monoclinic TaNbO5 (tantalum niobium oxide) in P2/m, -1.5% biaxial strain in the (100) plane
functional: PBEsol
remark: doubtful
harmonic average of the effective mass of holes over crystal directions: 4.667 m_e

MoReS4 (molybdenum rhenium sulfide), sheet, +1% uniaxial strain in its plane, at right angles to a shortest lattice vector
functional: PET-OMAD-S (machine-learned potential)
strain energy: 0.879 meV/atom
in-plane uniaxial stress (+ tensile, − compressive): 0.994 N/m